First-principles data

Fe2LuB2 in I4/mmm
functional: r2SCAN
elastic tensor component C11: 280 GPa
elastic tensor component C12: 236 GPa
elastic tensor component C13: 97.9 GPa
elastic tensor component C33: 336 GPa
elastic tensor component C44: 148 GPa
elastic tensor component C66: 206 GPa

GaFeGe in Fddd
functional: r2SCAN
elastic tensor component C11: 150 GPa
elastic tensor component C12: 64.4 GPa
elastic tensor component C13: 39.3 GPa
elastic tensor component C22: 161 GPa
elastic tensor component C23: 36.0 GPa
elastic tensor component C33: 166 GPa